Task: estimate the LDA result for the (001) C3 Ta2 V1 surface (Immm) (13.7 Å slab).
Answer: average nearest-neighbour interatomic distance 2.112 Å, z_max − z_min of the slab's atomic positions 12.15 Å and shortest nearest-neighbor distance 2.045 Å

Q: What does PBEsol give for the (100) surface of Cd2Hg2ZnS5 (Imm2) (6.1 Å film)?
A: The average nearest-neighbour interatomic distance is 2.431 Å, the z_max − z_min of the slab's atomic positions is 4.506 Å and the shortest nearest-neighbor distance is 2.293 Å.

Q: What does PBEsol give for the (100) tetragonal BaNi2As2 surface (I4/mmm) (6.1 Å slab)?
A: The average nearest-neighbour interatomic distance is 2.490 Å, the z_max − z_min of the slab's atomic positions is 4.614 Å and the shortest nearest-neighbor distance is 2.247 Å.

Task: estimate the PBE+D3(BJ) result for a two-dimensional (2D) nanosheet of Ga1 S1 Te1 Tl1 (R3m) (1 monolayer).
Answer: average nearest-neighbour interatomic distance 2.604 Å, thickness between the outermost atoms 5.269 Å and lattice parameter along the a axis 3.957 Å

Task: estimate the LDA result for the (10-10) C2 Nb1 Si1 surface (P6_3mc) (8.3 Å slab).
Answer: average nearest-neighbour interatomic distance 1.909 Å, z_max − z_min of the slab's atomic positions 6.487 Å and shortest nearest-neighbor distance 1.808 Å

Task: estimate the PBEsol result for the (100) F1 La1 Te1 surface (P4/nmm) (4.3 Å slab).
Answer: average nearest-neighbour interatomic distance 2.697 Å, z_max − z_min of the slab's atomic positions 3.685 Å and shortest nearest-neighbor distance 2.494 Å

Task: estimate the PBEsol result for the (010) Ge2 N4 Si1 surface (P2_1/m) (4.5 Å slab).
Answer: average nearest-neighbour interatomic distance 1.732 Å, z_max − z_min of the slab's atomic positions 3.742 Å and shortest nearest-neighbor distance 1.625 Å

Q: What does PBEsol give for a (11-20) surface slab of ordered InP0.5As0.5 (approx. thickness: 10 Å, orientation: {110} (parent cubic basis), substitution: Ga for outermost In)?
A: The average nearest-neighbour interatomic distance is 2.599 Å, the thickness between the outermost atoms is 7.617 Å and the nearest-neighbor distance between a substituted site and the rest of the film is 2.477 Å.

Q: What does rev-vdW-DF2 give for a two-dimensional (2D) nanosheet of Cl1 Ge2 N1 (Pmn2_1) (2-layer-thick film)?
A: The average nearest-neighbour interatomic distance is 2.151 Å, the thickness between the outermost atoms is 17.82 Å and the mean layer spacing is 10.13 Å.

Task: estimate the PBEsol result for the (001) surface of InI (Cmcm) (14.1 Å film).
Answer: average nearest-neighbour interatomic distance 3.180 Å, z_max − z_min of the slab's atomic positions 11.72 Å and shortest nearest-neighbor distance 3.152 Å

Task: estimate the PBEsol result for the (010) surface of ScNbGa2Sb2 (Amm2) (3.9 Å film).
Answer: average nearest-neighbour interatomic distance 2.722 Å, z_max − z_min of the slab's atomic positions 3.655 Å and shortest nearest-neighbor distance 2.671 Å

Task: estimate the rev-vdW-DF2 result for a two-dimensional (2D) nanosheet of ordered SnS0.5Se0.5 (Pmc2_1) (2-layer-thick film).
Answer: average nearest-neighbour interatomic distance 2.678 Å, thickness between the outermost atoms 8.631 Å and mean layer spacing 5.711 Å

Task: estimate the PBE+D3(BJ) result for a sheet of TiMoSe4 (Pmma) (1 layer).
Answer: average nearest-neighbour interatomic distance 2.534 Å, thickness between the outermost atoms 3.342 Å, lattice parameter along the a axis 3.332 Å and lattice parameter b 5.852 Å

Q: What does r2SCAN give for the (11-20) C1 Si4 surface (R3m) (7.0 Å slab)?
A: The average nearest-neighbour interatomic distance is 2.085 Å, the z_max − z_min of the slab's atomic positions is 6.665 Å and the shortest nearest-neighbor distance is 1.794 Å.

Q: What does PBEsol give for the (100) Ir1 La1 Si3 surface (I4mm) (4.3 Å slab)?
A: The average nearest-neighbour interatomic distance is 2.524 Å, the z_max − z_min of the slab's atomic positions is 2.369 Å and the shortest nearest-neighbor distance is 2.376 Å.

Q: What does PBE give for the (110) Ga2 Li1 Ru1 surface (Fm-3m) (6.4 Å slab)?
A: The average nearest-neighbour interatomic distance is 2.589 Å, the z_max − z_min of the slab's atomic positions is 4.612 Å and the shortest nearest-neighbor distance is 2.544 Å.